Computed values

Task: estimate the r2SCAN+rVV10 result for the reaction Si-O + NH3 → Si-NH2 + H-O of one molecule with one Si-O bond in densified a-SiO₂ (at one 1.61 Å bond picked as typical, with the attacked Si bonded to 4 O, and the leaving O to 2 Si at an angle of 148° to the bond, in the product) (remark: the glass is a bond-switching model; other bonds change too).
Answer: q_Bader(attacked Si) 3.24 e, leaving O Bader charge -1.44 e, Bader charge of the nitrogen from the molecule -1.66 e and atoms-in-molecules (AIM) net charge of the transferred hydrogen 0.63 e

Q: What does B2GP-PLYP-D3(BJ)//ωB97X-D3(BJ) give for the gas-phase ion-pair formation e⁻ + Mg(OH)(acac) → Mg(acac)⁺ + OH⁻ + e⁻ (acac: acetylacetonato) (remark: not checked against measurements)?
A: The Eth (thermochemical, 0 K) is 9.10 eV.

Task: estimate the r2SCAN result for a Zn atom (with a share of the trapped electrons; neighbours O at 1.93, 2.03 and 2.35 Å; nearest metal Zn at 2.45 Å; 1.66 Å from the defect) at an O vacancy holding one H (charge -1; as H on metal; the missing O was bonded to 1 Ga and 3 Zn; nearest metals Zn at 1.7 Å, Ga at 1.9 Å, Zn at 1.9 Å, Zn at 2.0 Å and Zn at 3.5 Å) in a-GaZnO (Ga:Zn = 1:2) (remark: not checked against measurements; a learned potential made the glass; it may ionize in a larger cell; metals trap two of the electrons, and in HSE06 such forms are almost never as stable as charge +1; without the cell's charged background, about 0.2 eV higher per unit of positive charge; with the core hole its sign may differ).
Answer: initial-state zinc 1s core-electron binding energy minus its mean value in the film without defects 0.32 eV and defect-induced initial-state shift in the Zn 1s binding energy of the same atom 0.83 eV

Task: estimate the HISS + one-dimensional multiphonon theory with HSE06 coupling result for a complex of W incorporated on the Hf sublattice and an O-site vacancy in baddeleyite-type HfO₂ (on the O site with 4 Hf neighbours at a mean 2.20 Å, net spin 1 μB at charge +1 and 2 μB at charge 0) (remark: other routes probably dominate; such values missed their lab check badly, and real capture can be far faster).
Answer: direct multiphonon electron capture cross-section at 300 K, charge state +1 5.5e-20 cm²